amorphous Si61H39 at 1.882 g/cm³
functional: DFT-r2SCAN
remark: a learned potential made the glass
static dielectric constant: 10.269

a-(Ti0.65Hf0.35)O2
functional: r2SCAN+rVV10
remark: a learned potential made the glass; this method failed its lab check; its conductivities tend to be low
Allen-Feldman thermal conductivity at 300 K: 0.991 W/(m K)
thermal diffusivity at 300 K: 0.377 mm²/s

a-Zn-Ge-In-O (cation ratio Zn:Ge:In = 56:24:20)
functional: r2SCAN+rVV10
remark: a learned potential made the glass
harmonic heat capacity (500 K): 0.533 J/(g K)
harmonic heat capacity (600 K): 0.550 J/(g K)

a-Zr-Si-Y-O (cation ratio Zr:Si:Y = 61:29:10)
functional: DFT-r2SCAN
remark: a learned potential made the glass
static dielectric constant: 14.484

a-SrTiO3, interstitial C (C_i)
functional: DFT-HSE06
remark: this method failed its lab check; a learned potential made the glass
standard deviation over sites of the transition level above valence band (+2/-2): 0.20 eV

a-SiC0.37 (2.223 g/cc)
functional: r2SCAN+rVV10
remark: a learned potential made the glass
harmonic heat capacity (100 K): 0.250 J/(g K)
harmonic heat capacity (150 K): 0.429 J/(g K)
harmonic heat capacity (200 K): 0.571 J/(g K)
harmonic heat capacity (250 K): 0.677 J/(g K)
harmonic heat capacity (300 K): 0.756 J/(g K)
harmonic heat capacity (400 K): 0.859 J/(g K)

amorphous Al46Lu38Hf16 oxide
functional: r2SCAN+rVV10
remark: a learned potential made the glass
Cahill-Pohl minimum thermal conductivity at 300 K: 0.97 W/(m K)
Cahill-Pohl minimum thermal conductivity at high temperature: 1.1 W/(m K)
longitudinal speed of sound: 5.08 km/s
transverse speed of sound: 2.74 km/s

a-Si26.8Al6.6Ca5.4O45.9N15.3
functional: r2SCAN+rVV10
remark: a learned potential made the glass
harmonic heat capacity (500 K): 0.952 J/(g K)
harmonic heat capacity (600 K): 1.01 J/(g K)

a-Zr2Al2O7, Ag replacing Al (Ag_Al), mean over sites
functional: DFT-HSE06
remark: this method failed its lab check; a learned potential made the glass
effective correlation energy U (charge -1): 0.48 eV

a-Hf-Si-Al-O (cation ratio Hf:Si:Al = 55:34:11)
functional: r2SCAN+rVV10
remark: a learned potential made the glass
electronic dielectric constant: 3.37
static dielectric constant: 11.5

amorphous germanium-antimony-tellurium (42 at.% Ge, 27 at.% Sb and 31 at.% Te)
functional: r2SCAN+rVV10
remark: a learned potential made the glass; this method failed its lab check; its conductivities tend to be low
Allen-Feldman thermal conductivity at 300 K: 0.169 W/(m K)
thermal diffusivity at 300 K: 0.127 mm²/s

a-Si28.8Al8.1O49.9N13.3
functional: r2SCAN+rVV10
remark: a learned potential made the glass
Cahill-Pohl minimum thermal conductivity at 300 K: 1.3 W/(m K)
Cahill-Pohl minimum thermal conductivity at high temperature: 1.6 W/(m K)
longitudinal speed of sound: 7.26 km/s
transverse speed of sound: 4.22 km/s

amorphous germanium-antimony-tellurium (39 at.% Ge, 20 at.% Sb and 41 at.% Te)
functional: r2SCAN with HSE06's shift
remark: a learned potential made the glass
refractive index at 1550 nm: 4.875

amorphous indium-arsenic-tellurium-selenium (8 at.% In, 20 at.% As, 26 at.% Te and 46 at.% Se)
functional: r2SCAN+rVV10
remark: a learned potential made the glass
harmonic heat capacity (100 K): 0.201 J/(g K)
harmonic heat capacity (150 K): 0.231 J/(g K)
harmonic heat capacity (200 K): 0.245 J/(g K)
harmonic heat capacity (250 K): 0.252 J/(g K)
harmonic heat capacity (300 K): 0.256 J/(g K)
harmonic heat capacity (400 K): 0.261 J/(g K)

amorphous Al80Ge20 oxide
functional: r2SCAN+rVV10
remark: a learned potential made the glass
mean Born charge (Al): 2.83 e
mean Born charge (Ge): 3.35 e
mean Born charge (O): -1.83 e

amorphous germanium-silicon-selenium-sulfur (40 at.% Ge, 20 at.% Si, 31.2 at.% Se and 8.8 at.% S)
functional: a learned potential
density: 3.918 g/cm³
number density: 37.976 atoms/nm³
mean coordination: 3.192